DFT results

At the DFT (r2SCAN) level, Fe4GeMgO8 in No. 216 (non-spin-polarized) shows a mean density of states in a window of roughly ±0.4 eV centred on E_F of 1.104 states/eV per atom.
According to AM05, Y3Pd4 in R-3 has a mean density of states in a window of roughly ±0.4 eV centred on E_F of 0.529 states/eV per atom.
At the DFT-PBE level, intermetallic IrCoCu4Al6 in No. 10 (pressurized to 4 GPa) shows a mean density of states in a window of roughly ±0.4 eV centred on E_F of 0.344 states/eV per atom.
At the DFT-PBE level, intermetallic TiPt3Al8 in No. 21 shows a mean density of states in a window of roughly ±0.4 eV centred on E_F of 0.476 states/eV per atom.
At the RPBE level, the tungsten manganese cobalt phosphide W3MnCo4P4 in No. 6 (+1.6% (010) biaxial strain) shows a mean density of states in a window of roughly ±0.4 eV centred on E_F of 0.706 states/eV per atom, a spin polarization near E_F of -3.09 % and a largest local magnetic moment (spin contribution) of 2.934 μB.
According to DFT-PBEsol, PtTi in P4/mmm has a mean density of states in a window of roughly ±0.4 eV centred on E_F of 1.134 states/eV per atom.
According to DFT-PBEsol, cubic PdSe2 has a mean density of states in a window of roughly ±0.4 eV centred on E_F of 0.561 states/eV per atom.
At the DFT-PBEsol level, the tantalum vanadium nitride TaVN2 in No. 174 (sheared by +5.4% between the [1-100] and [11-20] axes) shows a mean density of states in a window of roughly ±0.4 eV centred on E_F of 0.238 states/eV per atom, an energy difference ΔE with respect to the unstrained lattice of 14.20 meV/atom and a σ_shear of 8.156 GPa.
According to DFT (r2SCAN), ordered Ta0.5Nb0.5C in No. 6 has a mean density of states in a window of roughly ±0.4 eV centred on E_F of 0.418 states/eV per atom.
According to SCAN, Mo6Cu7 in R-3m (+3% biaxial strain in the (0001) plane) has a mean density of states in a window of roughly ±0.4 eV centred on E_F of 0.743 states/eV per atom.
At the DFT-PBEsol level, intermetallic YHfCo11 in No. 44 (sheared by +3.38% between the [001] and [010] axes) shows a mean density of states in a window of roughly ±0.4 eV centred on E_F of 1.225 states/eV per atom, a spin polarization near E_F of -55.16 %, a largest local magnetic moment (spin contribution) of 1.621 μB, an energy difference ΔE with respect to the unstrained lattice of 2.304 meV/atom and a σ_shear of 1.767 GPa.
According to DFT (LDA), intermetallic Mn3CoNi8 in No. 123 (sheared by +2.25% between the [001] and [100] axes) has a mean density of states in a window of roughly ±0.4 eV centred on E_F of 1.199 states/eV per atom, a spin polarization near E_F of 30.74 %, a largest local magnetic moment (spin contribution) of 2.693 μB, an energy difference ΔE with respect to the unstrained lattice of 2.511 meV/atom and a σ_shear of 3.535 GPa.
According to DFT-PBE, intermetallic Ta2MoCo9 in No. 160 has a mean density of states in a window of roughly ±0.4 eV centred on E_F of 0.952 states/eV per atom.
According to DFT (LDA), Pt2AlCu9 in P4/mmm has a mean density of states in a window of roughly ±0.4 eV centred on E_F of 0.313 states/eV per atom.
According to r2SCAN+D3(BJ), CGe11 in No. 156 has a mean density of states in a window of roughly ±0.4 eV centred on E_F of 0.064 states/eV per atom.
At the DFT-PBE level, the titanium tungsten aluminum carbide TiWAlC in No. 187 (ordered P-6m2 structure with 33% unlike-atom pairs) shows a mean density of states in a window of roughly ±0.4 eV centred on E_F of 0.476 states/eV per atom.